Task: estimate the DFT-PBEsol result for Pt2AuZn6 (C2/m).
Answer: density of electronic states g(E) within roughly 0.4 eV on either side of the Fermi level 0.259 states/eV per atom

Task: estimate the DFT (LDA) result for O$_{6}$Sr$_{3}$Ti$_{2}$ (I4/mmm).
Answer: density of electronic states g(E) within roughly 0.4 eV on either side of the Fermi level 0.384 states/eV per atom

Q: What does DFT-PBEsol give for the Ag$_{Sc}^{×}$ defect (8-fold site) in Ag$_{2}$AlCuSc$_{4}$ (R$\bar{3}$m) (periodic cell with 32 atoms)?
A: The density of electronic states g(E) within roughly 0.4 eV on either side of the Fermi level is 0.852 states/eV per atom.

Q: What does MS1 give for the Sn$_{Al}$ defect (site 4 of 4) in Al$_{9}$Cu$_{2}$Ir (P4/mmm) (1 of 36 replaced)?
A: The density of electronic states g(E) within roughly 0.4 eV on either side of the Fermi level is 0.338 states/eV per atom.

Q: What does DFT (r2SCAN) give for the Mo$_{V}$ defect in AgGaV (P4/nmm) (1 of 8 replaced)?
A: The density of electronic states g(E) within roughly 0.4 eV on either side of the Fermi level is 0.454 states/eV per atom.

Task: estimate the DFT-PBEsol result for La3PSe2 (C2/m).
Answer: density of electronic states g(E) within roughly 0.4 eV on either side of the Fermi level 0.461 states/eV per atom

Task: estimate the MS1 result for rock salt AsIn.
Answer: density of electronic states g(E) within roughly 0.4 eV on either side of the Fermi level 0.546 states/eV per atom

Q: What does DFT (r2SCAN) give for Cu$_{3}$InSn$_{4}$Sr$_{2}$ (P$\bar{4}$m2)?
A: The density of electronic states g(E) within roughly 0.4 eV on either side of the Fermi level is 0.315 states/eV per atom.

Q: What does SG4 give for Cu2GeTe3 (Cm)?
A: The density of electronic states g(E) within roughly 0.4 eV on either side of the Fermi level is 0.237 states/eV per atom.

Q: What does DFT (r2SCAN) give for La$_{2}$Ni$_{3}$Pd$_{4}$ (Fmmm)?
A: The density of electronic states g(E) within roughly 0.4 eV on either side of the Fermi level is 0.837 states/eV per atom.

Task: estimate the DFT (r2SCAN) result for a neutral Cs vacancy in CsCu4Se3 (P4/mmm) (32-atom cell).
Answer: density of electronic states g(E) within roughly 0.4 eV on either side of the Fermi level 0.551 states/eV per atom

Q: What does r2SCAN-L give for C substituting for B in Mo5B2P (Fmmm) (1 in 8)?
A: The density of electronic states g(E) within roughly 0.4 eV on either side of the Fermi level is 0.667 states/eV per atom.

Q: What does DFT (r2SCAN) give for the Mn$_{Cr}$ defect (site 3 of 4) in Cr$_{3}$Se$_{5}$Tl (P$\bar{1}$) (1 of 12 replaced)?
A: The density of electronic states g(E) within roughly 0.4 eV on either side of the Fermi level is 0.162 states/eV per atom, the spin polarization near E$_{F}$ is 93.72 %, the total spin moment per cell is 37 Bohr magnetons and the largest on-site spin moment is 3.915 Bohr magnetons.

Task: estimate the DFT (r2SCAN) result for the Va$_{Au}^{×}$ defect in AuMg$_{4}$Pd$_{2}$Rh (R$\bar{3}$m) (periodic cell with 32 atoms).
Answer: density of electronic states g(E) within roughly 0.4 eV on either side of the Fermi level 0.354 states/eV per atom

Task: estimate the hybrid DFT (HSE06) result for CoH$_{6}$LaSr (F$\bar{4}$3m).
Answer: density of electronic states g(E) within roughly 0.4 eV on either side of the Fermi level 0.021 states/eV per atom and spin polarization near E$_{F}$ 67.63 %

Task: estimate the DFT-PBEsol result for the Pd$_{Ti}$ defect in tistarite (O$_{3}$Ti$_{2}$) (1 of 16 replaced).
Answer: density of electronic states g(E) within roughly 0.4 eV on either side of the Fermi level 0.515 states/eV per atom